Computed values

compound, space group, case, method, result
PrNi₂Pb₂, "P4/nmm, No. 129", -, PBE, lattice parameter a 4.605 Å; c 10.28 Å
ordered ZnS₀.₈Se₀.₂, "R3m, No. 160", +1% uniaxial strain parallel to [0001], PBEsol, lattice parameter a 3.816 Å; c 47.47 Å; mass per unit volume 4.445 g/cm3; ⟨dNN⟩ 2.338 Å; shortest bond length from Se to its first coordination sphere 2.399 Å; maximum distance from Se to its first-shell neighbors 2.447 Å
Pb5SeTe4, R-3m, -, PBEsol, lattice parameter a 4.508 Å; c 55.17 Å; mass per unit volume 8.340 g/cm3; ⟨dNN⟩ 3.172 Å; shortest bond length from Pb to its first coordination sphere 3.080 Å; maximum distance from Pb to its first-shell neighbors 3.220 Å
Cs2AgFe3F12, C2/m, -, PBE+U, lattice parameter a 13.17 Å; lattice parameter b 7.613 Å; c 7.658 Å; lattice parameter β (conventional cell) 125.0 °
Ta4NbWCN5, Pm, +2.25% uniaxial strain along [010], PBE, lattice parameter a 5.187 Å; lattice parameter b 2.979 Å; c 9.085 Å; mass per unit volume 12.81 g/cm3; ⟨dNN⟩ 2.079 Å; shortest bond length from W to its first coordination sphere 2.009 Å
silicon phosphide, -, 2D sheet, r2SCAN, lattice parameter a 3.520 Å; lattice parameter b 20.47 Å; ⟨dNN⟩ 2.262 Å; z_max − z_min of the atomic positions 4.665 Å; shortest bond length from Si to its first coordination sphere 2.258 Å; maximum distance from Si to its first-shell neighbors 2.343 Å
Na₂ZnSnO₄, "C2/m, No. 12", -, PBEsol, lattice parameter a 10.91 Å; lattice parameter b 3.143 Å; c 5.433 Å; mass per unit volume 5.316 g/cm3; ⟨dNN⟩ 2.166 Å
Hf₂Nb₃, "Fmmm, No. 69", "(100) biaxial strain, ε = +0.75%", PBE, lattice parameter a 3.345 Å; lattice parameter b 4.960 Å; c 23.74 Å; mass per unit volume 10.72 g/cm3; ⟨dNN⟩ 2.837 Å; shortest bond length from Nb to its first coordination sphere 2.706 Å
Ru₆GeAs, "R3̄m, No. 166", -, PBEsol, lattice parameter a 4.256 Å; c 21.16 Å; mass per unit volume 11.31 g/cm3; ⟨dNN⟩ 2.489 Å
Al2PAs, R3m, +2% biaxial strain in the (0001) plane, PBEsol, lattice parameter a 4.020 Å; c 19.11 Å; mass per unit volume 2.977 g/cm3; ⟨dNN⟩ 2.409 Å; shortest bond length from Al to its first coordination sphere 2.373 Å; maximum distance from Al to its first-shell neighbors 2.462 Å
BiMnSe3, C2/m, -, rev-vdW-DF2, lattice parameter a 6.745 Å; lattice parameter b 11.55 Å; c 6.697 Å; mass per unit volume 6.739 g/cm3; ⟨dNN⟩ 2.554 Å; lattice parameter β (conventional cell) 108.9 °
HfSnSe₂Te₂, "Pm, No. 6", "(100) biaxial strain, ε = +2.4%", r2SCAN+D3(BJ), lattice parameter a 6.436 Å; lattice parameter b 3.923 Å; c 7.152 Å; mass per unit volume 6.532 g/cm3; ⟨dNN⟩ 2.753 Å; shortest bond length from Te to its first coordination sphere 2.922 Å